Calculated properties

CaO₁₀P₂V₂ (space group Fdd2, No. 43) by r2SCAN+U → bulk modulus 124 GPa
PbSn6GeS8 (space group Cm) by r2SCAN+rVV10 → bulk modulus 31 GPa
C₄MnTi₃ (space group Cmmm, No. 65) by r2SCAN → bulk modulus 257 GPa
Zr2(CN2)N2 (space group P21/c) by r2SCAN → bulk modulus 118 GPa
Cr₃Ge₃HfTi₂ (space group Pnma, No. 62) by r2SCAN → bulk modulus 118 GPa
Cu4Ti3S6 (space group P21/m) by r2SCAN → bulk modulus 98 GPa
CsCl-type TcTi by r2SCAN → bulk modulus 217 GPa
Al₃Cr (space group I4/mmm, No. 139) by r2SCAN → bulk modulus 101 GPa
AlB₈Zr₃ (space group P6/mmm, No. 191) by r2SCAN → bulk modulus 231 GPa
Cr₂Ga₃OTi₃ (space group P6₃/mcm, No. 193) by r2SCAN → bulk modulus 136 GPa
CoPdZn₂ (space group I4/mmm, No. 139) by r2SCAN → bulk modulus 147 GPa
MgMo₂N₄Zn (space group R3m, No. 160) by r2SCAN → bulk modulus 257 GPa
Sr7LaTi6V2N16 (space group P4mm) by r2SCAN → bulk modulus 135 GPa
H₆O₁₂P₃Sc (space group R3c, No. 161) by r2SCAN+rVV10 → bulk modulus 21 GPa
Ag₇AlF₂₇Fe₃Mg₇O₃ (space group P3, No. 143) by r2SCAN → bulk modulus 95 GPa
MgPd3 (space group P63/mmc) by r2SCAN → bulk modulus 141 GPa
Sc2Ge2TeF13 (space group P-1) by r2SCAN+rVV10 → bulk modulus 47 GPa
CrCsF₆Mg (space group Imma, No. 74) by r2SCAN+U → bulk modulus 60 GPa
Co₃Mn₂Si (space group Cmmm, No. 65) by r2SCAN → bulk modulus 210 GPa
Co₄Fe₃Ge (space group P4/mmm, No. 123) by r2SCAN → bulk modulus 200 GPa
Fe₆MoTi₂ (space group P3m1, No. 156) by r2SCAN → bulk modulus 160 GPa
FeZn (space group P4/mmm, No. 123) by r2SCAN → bulk modulus 139 GPa
FeIn₂Te₄ (space group Pmn2₁, No. 31) by r2SCAN → bulk modulus 25 GPa
N₅NbTa₂ (space group Cmcm, No. 63) by r2SCAN → bulk modulus 253 GPa